Computed values

We ran r2SCAN on an O atom (bonded to 2 In and 1 Zn; 3.62 Å from the defect) at an O vacancy (charge 0; the missing O was bonded to 1 In and 3 Zn; nearest metals Zn at 1.5 Å, Zn at 2.0 Å, Zn at 2.4 Å, In at 2.5 Å and Zn at 3.1 Å) in indium zinc oxide (amorphous, 1 In per 5 Zn) (remark: such values missed their lab check; a learned potential made the glass) and found that its ¹⁷O quadrupolar coupling constant C_Q is 5.54 MHz and its EFG asymmetry parameter η is 0.24.
We ran LAK on r2SCAN geometries on an O atom (bonded to 1 Ga and 2 Zn; 3.93 Å from the defect) at interstitial H (charge +1; as a hydroxyl; nearest metals Ga at 2.4 Å, Zn at 2.5 Å, Zn at 2.5 Å, Zn at 2.7 Å and Zn at 2.7 Å) in gallium zinc oxide (amorphous, 1 Ga per 2 Zn) (remark: such values missed their lab check; a learned potential made the glass; includes a lasting rearrangement of the glass) and found that its ¹⁷O quadrupolar coupling constant C_Q is 5.01 MHz.
When an O atom (neighbours Ga at 1.89 Å (which has 3 O), Ga at 1.89 Å (4 O), Zn at 1.95 Å (4 O); 3.06 Å from the defect) at an O vacancy (charge 0; the missing O was bonded to 3 Ga; nearest metals Ga at 1.3 Å, Ga at 1.8 Å, Ga at 2.9 Å, Zn at 3.4 Å and Ga at 3.5 Å) in gallium zinc oxide (amorphous, 2 Ga per 1 Zn) is calculated with LAK on r2SCAN geometries (remark: such values missed their lab check; a learned potential made the glass; includes a lasting rearrangement of the glass), the ¹⁷O quadrupolar coupling constant C_Q is 3.81 MHz and the EFG asymmetry parameter η is 0.24.
When an O atom (bonded to 1 Ga and 2 Zn; 2.52 Å from the defect) at interstitial H (charge -1; as H on metal; nearest metals Ga at 1.6 Å, Zn at 2.2 Å, Ga at 2.5 Å, Zn at 2.9 Å and Zn at 3.0 Å) in gallium zinc oxide (amorphous, 1 Ga per 1 Zn) is calculated with LAK on r2SCAN geometries (remark: such values missed their lab check; a learned potential made the glass; usually not the lowest form at this charge), the ¹⁷O quadrupolar coupling constant C_Q is -3.45 MHz.
When an O atom (bonded to 4 In; 3.84 Å from the defect) at an O vacancy holding one H (charge -1; as H on metal; the missing O was bonded to 3 In; nearest metals In at 1.7 Å, In at 1.9 Å, In at 2.2 Å, In at 3.3 Å and In at 3.7 Å) in amorphous In2O3 is calculated with HSE06 on r2SCAN geometries (remark: such values missed their lab check; a learned potential made the glass; the structure isn't a minimum in HSE06; it may ionize in a larger cell; metals trap two of the electrons, and in HSE06 such forms are almost never as stable as charge +1), the ¹⁷O quadrupolar coupling constant C_Q is -2.10 MHz.
We ran r2SCAN on an O atom (bonded to 2 Ga and 1 Zn; 2.28 Å from the defect) at an O vacancy with one H 3.1 Å away (charge -1; as H on metal; the missing O was bonded to 3 Ga; the metals nearest to the vacant site are Ga at 1.6 Å, Ga at 2.3 Å, Ga at 2.6 Å, Ga at 3.0 Å and Zn at 3.2 Å) in amorphous In-Ga-Zn-O (In:Ga:Zn = 1:4:1) (remark: such values missed their lab check; a learned potential made the glass; it may ionize in a larger cell; metals trap two of the electrons, and in HSE06 such forms are almost never as stable as charge +1; includes a lasting rearrangement of the glass) and found that its ¹⁷O quadrupolar coupling constant C_Q is 5.15 MHz and its EFG asymmetry parameter η is 0.69.
When an O atom (bonded to 2 In and 2 Zn; 2.97 Å from the defect) at an O vacancy holding one H (charge -1; as H on metal; the missing O was bonded to 1 In, 1 Ga and 2 Zn; nearest metals In at 1.7 Å, Zn at 2.1 Å, Zn at 2.2 Å, Ga at 2.6 Å and Ga at 3.5 Å) in amorphous In-Ga-Zn oxide (In:Ga:Zn = 1:1:2) is calculated with LAK on r2SCAN geometries (remark: such values missed their lab check; a learned potential made the glass; metals trap two of the electrons, and in HSE06 such forms are almost never as stable as charge +1), the ¹⁷O quadrupolar coupling constant C_Q is 1.91 MHz.
We ran HSE06 on r2SCAN geometries on an O atom (neighbours Ga at 1.92 Å (which has 6 O), In at 2.19 Å (5 O), In at 2.22 Å (6 O), In at 2.27 Å (6 O); 3.49 Å from the defect) at an O vacancy holding one H (charge +1; as H on metal; the missing O was bonded to 2 In and 2 Ga; nearest metals In at 1.9 Å, Ga at 2.0 Å, In at 2.1 Å, Ga at 2.9 Å and Ga at 3.6 Å) in amorphous In-Ga oxide (In:Ga = 2:1) (remark: such values missed their lab check; a learned potential made the glass; includes a lasting rearrangement of the glass) and found that its ¹⁷O quadrupolar coupling constant C_Q is -1.40 MHz and its EFG asymmetry parameter η is 0.86.
We ran HSE06 on r2SCAN geometries on an O atom (bonded to 1 In and 2 Ga; 2.95 Å from the defect) at an O vacancy holding one H (charge -1; as H on metal; the missing O was bonded to 1 In and 2 Ga; nearest metals Ga at 1.7 Å, Ga at 1.9 Å, In at 2.2 Å, In at 3.2 Å and Ga at 3.5 Å) in amorphous In-Ga oxide (In:Ga = 1:2) (remark: such values missed their lab check; a learned potential made the glass; the structure isn't a minimum in HSE06; metals trap two of the electrons, and in HSE06 such forms are almost never as stable as charge +1) and found that its ¹⁷O quadrupolar coupling constant C_Q is 6.18 MHz.
When an O atom (bonded to 3 Ga; 3.36 Å from the defect) at interstitial H (charge -1; as H on metal; nearest metals Ga at 1.6 Å, Ga at 1.8 Å, Ga at 3.3 Å, Ga at 3.3 Å and Ga at 3.4 Å) in amorphous Ga2O3 is calculated with r2SCAN (remark: such values missed their lab check; a learned potential made the glass; usually not the lowest form at this charge), the ¹⁷O quadrupolar coupling constant C_Q is -4.91 MHz and the EFG asymmetry parameter η is 0.89.
We ran LAK on r2SCAN geometries on an O atom (bonded to 1 In and 2 Ga; 3.42 Å from the defect) at interstitial H (charge -1; as H on metal; nearest metals Ga at 1.5 Å, In at 2.3 Å, Ga at 2.3 Å, Ga at 3.5 Å and Ga at 3.5 Å) in amorphous In-Ga oxide (In:Ga = 1:5) (remark: such values missed their lab check; a learned potential made the glass; usually not the lowest form at this charge; includes a lasting rearrangement of the glass) and found that its ¹⁷O quadrupolar coupling constant C_Q is 5.22 MHz.
When an O atom (bonded to 2 In and 2 Ga; 3.27 Å from the defect) at an O vacancy holding one H (charge +1; as H on metal; the missing O was bonded to 1 In, 1 Ga and 1 Zn; nearest metals Ga at 1.7 Å, In at 2.0 Å, Zn at 3.2 Å, Ga at 3.2 Å and In at 3.7 Å) in amorphous In-Ga-Zn-O (In:Ga:Zn = 3:2:1) is calculated with r2SCAN (remark: such values missed their lab check; a learned potential made the glass; includes a lasting rearrangement of the glass; the sign means little, as η is near 1), the ¹⁷O quadrupolar coupling constant C_Q is -3.55 MHz and the EFG asymmetry parameter η is 0.98.
We ran HSE06 on r2SCAN geometries on an O atom (bonded to 2 In and 1 Zn; 3.74 Å from the defect) at an O vacancy (charge +2; the missing O was bonded to 1 In and 3 Zn; nearest metals Zn at 1.8 Å, Zn at 2.0 Å, In at 2.7 Å, Zn at 2.7 Å and In at 3.3 Å) in indium zinc oxide (amorphous, 2 In per 1 Zn) (remark: such values missed their lab check; a learned potential made the glass; the sign means little, as η is near 1) and found that its ¹⁷O quadrupolar coupling constant C_Q is -4.87 MHz.
When an O atom (bonded to 2 In and 1 Zn; to 1 In, 1 Ga and 1 Zn without the defect; 2.88 Å from the defect) at an O vacancy (charge +2; the missing O was bonded to 1 Ga and 2 Zn; nearest metals Zn at 2.0 Å, Ga at 2.4 Å, Zn at 2.7 Å, Zn at 2.8 Å and Ga at 3.3 Å) in amorphous In-Ga-Zn-O (In:Ga:Zn = 2:1:3) is calculated with r2SCAN (remark: such values missed their lab check; a learned potential made the glass; includes a lasting rearrangement of the glass), the ¹⁷O quadrupolar coupling constant C_Q is 5.35 MHz and the EFG asymmetry parameter η is 0.44.
When an O atom (bonded to 1 In, 1 Ga and 1 Zn; 2.99 Å from the defect) at an O vacancy holding one H (charge -1; as H on metal; the missing O was bonded to 1 Ga and 3 Zn; nearest metals Zn at 1.7 Å, Ga at 2.1 Å, Zn at 2.5 Å, Zn at 2.8 Å and In at 2.8 Å) in amorphous In-Ga-Zn-O (In:Ga:Zn = 2:1:2) is calculated with LAK on r2SCAN geometries (remark: such values missed their lab check; a learned potential made the glass; it may ionize in a larger cell; metals trap two of the electrons, and in HSE06 such forms are almost never as stable as charge +1), the ¹⁷O quadrupolar coupling constant C_Q is 5.19 MHz.
We ran HSE06 on r2SCAN geometries on an O atom (neighbours Ga at 1.86 Å (which has 4 O), Ga at 1.91 Å (4 O), Ga at 2.06 Å (5 O); 1.6 Å from the defect) at an O vacancy (charge +2; the missing O was bonded to 2 Ga and 1 Zn; nearest metals Ga at 2.0 Å, Ga at 2.1 Å, Zn at 2.5 Å, Ga at 3.6 Å and Zn at 3.7 Å) in gallium zinc oxide (amorphous, 5 Ga per 1 Zn) (remark: such values missed their lab check; a learned potential made the glass) and found that its ¹⁷O quadrupolar coupling constant C_Q is 6.22 MHz and its EFG asymmetry parameter η is 0.30.